First-principles data

Compound; Case; Method; Remark; Result
gas-phase reaction W(OH)2Cl4 + H2O → W(OH)3Cl3 + HCl; -; r2SCAN-D4//ωB97X-D3(BJ); the same calculation in ωB97M-V missed its lab check on transition metals' reaction enthalpies; reaction enthalpy at 298 K -8.2 kJ/mol
the gas-phase oxidative addition RuCl4 + CH3CH2I → Ru(C2H5)Cl4I; -; ωB97M-V//ωB97X-D3(BJ) (ωB97X-V for some structures); "this method missed its lab check on transition metals' reaction enthalpies; a ground state's spin is unsure; spin-contaminated; a species has a lower, rearranged form; a species is a high-lying triplet, not what would really form"; "reaction enthalpy at 298 K 79.7 kJ/mol; Gibbs energy of reaction at 100 °C and 1 bar 135.4 kJ/mol; Gibbs energy of reaction at 200 °C and 1 bar 151.1 kJ/mol; Gibbs energy of reaction at 300 °C and 1 bar 166.7 kJ/mol; Gibbs energy of reaction at 400 °C and 1 bar 182.1 kJ/mol"
vapor-phase oxidative addition (OA) step Pt(CH3)2(CO)2 + Cl2 → Pt(CH3)2Cl2(CO)2; -; r2SCAN-D4//ωB97X-D3(BJ); the same calculation in ωB97M-V missed its lab check on transition metals' reaction enthalpies; reaction enthalpy at 298 K -152.6 kJ/mol
the gas-phase ligand exchange MnCp2 + AlH3 → MnHCp + AlH2Cp; -; PBE0-D3(BJ)//ωB97X-D3(BJ); "not checked against measurements; a ground state's spin is unsure"; reaction enthalpy at 298 K 19.8 kJ/mol
gas-phase protolysis Pt(CH3)(cod)Cl + HCl → Pt(cod)Cl2 + CH4; cod: 1,5-cyclooctadiene; r2SCAN-D4//ωB97X-D3(BJ); the same calculation in ωB97M-V missed its lab check on transition metals' reaction enthalpies; reaction enthalpy at 298 K -93.7 kJ/mol
the gas-phase protolysis WOF4 + CH3C(O)OH → WO(CH3C(O)O)F3 + HF; -; PBE0-D3(BJ)//ωB97X-D3(BJ); the same calculation in ωB97M-V missed its lab check on transition metals' reaction enthalpies; reaction enthalpy at 298 K 5.2 kJ/mol
the gas-phase ligand exchange CuI + Al(N(CH3)2)3 → Cu(N(CH3)2) + Al(N(CH3)2)2I; -; r2SCAN-D4//ωB97X-D3(BJ); not checked against measurements; reaction enthalpy at 298 K 102.0 kJ/mol
Ta(N(CH3)2)5 + HI → Ta(N(CH3)2)4I + HN(CH3)2 (gas phase); -; ωB97M-V//ωB97X-D3(BJ); this method missed its lab check on transition metals' reaction enthalpies; "reaction enthalpy at 298 K -88.9 kJ/mol; Gibbs energy of reaction at 100 °C and 1 bar -107.5 kJ/mol; Gibbs energy of reaction at 200 °C and 1 bar -111.4 kJ/mol; Gibbs energy of reaction at 300 °C and 1 bar -114.9 kJ/mol; Gibbs energy of reaction at 400 °C and 1 bar -118.0 kJ/mol"
the gas-phase oxidative addition Rh(C2H4)2(acac) + CH3CH2I → Rh(C2H4)2(C2H5)(acac)I; acac: acetylacetonate; PW6B95-D3(BJ)//ωB97X-D3(BJ); the same calculation in ωB97M-V missed its lab check on transition metals' reaction enthalpies; reaction enthalpy at 298 K -14.6 kJ/mol
gas-phase abstraction from Zn(C2H5)2 by NH2 to form Zn(C2H4)(C2H5) and NH3; -; ωB97M-V//ωB97X-D3(BJ); -; "reaction enthalpy at 298 K -58.3 kJ/mol; Gibbs energy of reaction at 100 °C and 1 bar -58.5 kJ/mol; Gibbs energy of reaction at 200 °C and 1 bar -58.7 kJ/mol; Gibbs energy of reaction at 300 °C and 1 bar -59.0 kJ/mol; Gibbs energy of reaction at 400 °C and 1 bar -59.4 kJ/mol"
the gas-phase protolysis IrH(CO)4 + HI → IrI(CO)4 + H2; -; CCSD(T)//ωB97X-D3(BJ); the same calculation in ωB97M-V missed its lab check on transition metals' reaction enthalpies; reaction enthalpy at 298 K -32.2 kJ/mol
the gas-phase protolysis SiCl(CH3)3 + CH3C(O)OH → SiCl(CH3)2(OC(CH3)(O)) + CH4; -; PW6B95-D3(BJ)//ωB97X-D3(BJ); -; reaction enthalpy at 298 K -101.2 kJ/mol
the gas-phase protolysis HfH3F + H2 → HfH4 + HF; -; PBE0-D3(BJ)//ωB97X-D3(BJ); the same calculation in ωB97M-V missed its lab check on transition metals' reaction enthalpies; reaction enthalpy at 298 K 236.9 kJ/mol
gas-phase ligand exchange between Mo(N(CH3)2)4 and Si2H6 yielding MoH(N(CH3)2)3 and CH3N(CH3)SiH2SiH3; -; ωB97M-V//ωB97X-D3(BJ); not checked against measurements; "reaction enthalpy at 298 K 37.2 kJ/mol; Gibbs energy of reaction at 100 °C and 1 bar 12.9 kJ/mol; Gibbs energy of reaction at 200 °C and 1 bar 6.7 kJ/mol; Gibbs energy of reaction at 300 °C and 1 bar 0.5 kJ/mol; Gibbs energy of reaction at 400 °C and 1 bar -5.6 kJ/mol"
gas-phase reaction Hf(CH3O)(MeCp)2(CH3) + Si(NH2)4 → Hf(CH3O)(MeCp)(CH3)(NH2) + Si(NH2)3(cyclo[C(CH3)CHCHCHCH]); "second reactant: a molecular model of an amino group; surface modeled: silicon nitride"; PW6B95-D3(BJ)//ωB97X-D3(BJ); not checked against measurements; reaction enthalpy at 298 K 149.4 kJ/mol
gas-phase abstraction Al(CH3CH(CH3)O)(CH3)2 + F -> Al(CH3CH(CH2)O)(CH3)2 + HF; -; PBE0-D3(BJ)//ωB97X-D3(BJ); -; reaction enthalpy at 298 K -134.6 kJ/mol
gas-phase reaction MoOCl4 + HBr → MoOBrCl3 + HCl; -; PW6B95-D3(BJ)//ωB97X-D3(BJ); the same calculation in ωB97M-V missed its lab check on transition metals' reaction enthalpies; reaction enthalpy at 298 K -5.7 kJ/mol
gas-phase oxygen transfer Rh(acac)(cod) + N2O → RhO(acac)(cod) + N2; acac: acetylacetonate, cod: 1,5-cyclooctadiene; PW6B95-D3(BJ)//ωB97X-D3(BJ); the same calculation in ωB97M-V missed its lab check on transition metals' reaction enthalpies; reaction enthalpy at 298 K 41.5 kJ/mol
gas-phase reaction SiFI3 + HI → SiI4 + HF; -; CCSD(T)//ωB97X-D3(BJ); -; reaction enthalpy at 298 K 54.9 kJ/mol
vapor-phase ligand metathesis of WHF5 with SiH4 giving WH2F4 and SiH3F; -; r2SCAN-D4//ωB97X-D3(BJ); not checked against measurements; reaction enthalpy at 298 K -18.0 kJ/mol
the gas-phase protolysis Mo(NH2)3Cl2 + NH3 → Mo(NH2)4Cl + HCl; -; PBE0-D3(BJ)//ωB97X-D3(BJ); the same calculation in ωB97M-V missed its lab check on transition metals' reaction enthalpies; reaction enthalpy at 298 K 79.1 kJ/mol
gas-phase ligand exchange Sc(N(CH3)2)3 + Zn(C2H5)2 → Sc(N(CH3)2)2(C2H5) + Zn(N(CH3)2)(C2H5); -; PW6B95-D3(BJ)//ωB97X-D3(BJ); not checked against measurements; reaction enthalpy at 298 K 75.7 kJ/mol
vapor-phase ligand metathesis of TiF4 with In(CH3)3 giving Ti(CH3)F3 and In(CH3)2F; -; r2SCAN-D4//ωB97X-D3(BJ); not checked against measurements; reaction enthalpy at 298 K 69.6 kJ/mol
the gas-phase ligand exchange HfI4 + SiH(CH3)3 → HfHI3 + SiI(CH3)3; -; PBE0-D3(BJ)//ωB97X-D3(BJ); not checked against measurements; reaction enthalpy at 298 K 90.7 kJ/mol
vapor-phase ligand metathesis of SiH2ClCH3 with Al(CH3)3 giving SiH2(CH3)2 and Al(CH3)2Cl; -; PW6B95-D3(BJ)//ωB97X-D3(BJ); not checked against measurements; reaction enthalpy at 298 K -73.8 kJ/mol
formation of Mo(NH2NH)(OH)F4 from MoOF4 and N2H4 via gas-phase addition; -; r2SCAN-D4//ωB97X-D3(BJ); not checked against measurements; reaction enthalpy at 298 K -28.8 kJ/mol
reaction CrO2Cl2(g) + SiHCl3(g) → CrO2(SiCl3)Cl(g) + HCl(g); -; ωB97M-V//ωB97X-D3(BJ); "not checked against measurements; a species has a lower, rearranged form"; "reaction enthalpy at 298 K 31.3 kJ/mol; Gibbs energy of reaction at 100 °C and 1 bar 35.0 kJ/mol; Gibbs energy of reaction at 200 °C and 1 bar 37.0 kJ/mol; Gibbs energy of reaction at 300 °C and 1 bar 39.1 kJ/mol; Gibbs energy of reaction at 400 °C and 1 bar 41.2 kJ/mol"
gas-phase oxidative addition MoHCp(CO)2 + SiH2Cl2 → MoH2(SiHCl2)Cp(CO)2; -; ωB97M-V//ωB97X-D3(BJ); "this method missed its lab check on transition metals' reaction enthalpies; the bond is only partly broken in the product"; "reaction enthalpy at 298 K -165.7 kJ/mol; Gibbs energy of reaction at 100 °C and 1 bar -95.2 kJ/mol; Gibbs energy of reaction at 200 °C and 1 bar -75.9 kJ/mol; Gibbs energy of reaction at 300 °C and 1 bar -56.7 kJ/mol; Gibbs energy of reaction at 400 °C and 1 bar -37.6 kJ/mol"
vapor-phase ligand metathesis of Hf(CH3)F3 with Al(CH3)3 giving Hf(CH3)2F2 and Al(CH3)2F; -; r2SCAN-D4//ωB97X-D3(BJ); not checked against measurements; reaction enthalpy at 298 K 26.1 kJ/mol
the gas-phase protolysis HfH2Cl2 + H2 → HfH3Cl + HCl; -; ωB97M-V//ωB97X-D3(BJ); this method missed its lab check on transition metals' reaction enthalpies; "reaction enthalpy at 298 K 204.3 kJ/mol; Gibbs energy of reaction at 100 °C and 1 bar 196.9 kJ/mol; Gibbs energy of reaction at 200 °C and 1 bar 194.9 kJ/mol; Gibbs energy of reaction at 300 °C and 1 bar 193.0 kJ/mol; Gibbs energy of reaction at 400 °C and 1 bar 191.3 kJ/mol"
gas-phase silylation MoCp2Cl2 + SiH4 → Mo(SiH3)CpCl2 + CpH; -; ωB97M-V//ωB97X-D3(BJ); not checked against measurements; "reaction enthalpy at 298 K 104.3 kJ/mol; Gibbs energy of reaction at 100 °C and 1 bar 83.1 kJ/mol; Gibbs energy of reaction at 200 °C and 1 bar 77.9 kJ/mol; Gibbs energy of reaction at 300 °C and 1 bar 72.8 kJ/mol; Gibbs energy of reaction at 400 °C and 1 bar 67.8 kJ/mol"
gas-phase reaction Si(OCH3)2(OH)2 + H2O → Si(OCH3)(OH)3 + CH3OH; -; PW6B95-D3(BJ)//ωB97X-D3(BJ); -; reaction enthalpy at 298 K 2.5 kJ/mol